DFT results

Crystal  Space group  Functional  Result
SrSn2  Fd-3m  hybrid DFT (HSE06)  calculated E_gap with SO coupling 0.00 eV
C₁₀H₁₁CoNO₈  P2₁  r2SCAN+rVV10  hole mass along the a-axis 6.2 mₑ
C₈H₂₈Cu₂N₁₂O₆S₆  P-1  r2SCAN+rVV10  electron density-of-states effective mass 15 mₑ; effective density of states at the conduction band edge at 300 K 1.5e+21 cm^-3; energy separation to the next conduction band 0.60 eV; mdh* 14 mₑ; valence band effective density of states Nv at 300 K 1.3e+21 cm^-3; valence-band separation Ev1 − Ev2 0.25 eV
BaCaSiO₄  P2₁/m  DFT (r2SCAN)  minimum Si–O interatomic distance 1.62 Å; minimum Ca–O interatomic distance 2.35 Å; minimum Ba–O interatomic distance 2.60 Å
FeCoNiPt  Pmmm  DFT (r2SCAN)  Fe 3d PDOS at EF (states/eV/Fe atom) 0.31; Co 3d PDOS at EF (states/eV/Co atom) 0.67; Ni 3d PDOS at EF (states/eV/Ni atom) 0.38; Pt 5d PDOS at EF (states/eV/Pt atom) 0.19
MgIn₂(BO₃)₂  P-1  hybrid DFT (HSE06)  calculated smallest valence-to-conduction band separation at the same k-point 4.13 eV; calculated E_gap with SO coupling 3.46 eV
La2Ni4SnGe3  P-4m2  DFT (r2SCAN)  absorption cross section per unit volume of a small sphere in water from 400 to 700 nm 19 μm²/μm³; absorption cross section per unit volume of a small sphere in water from 700 to 1350 nm 7.9 μm²/μm³
La₂Mg₂Al₁₅  R-3m  DFT (r2SCAN)  R(450 nm) 74 %; R(550 nm) 78 %; R(633 nm) 78 %; R(650 nm) 78 %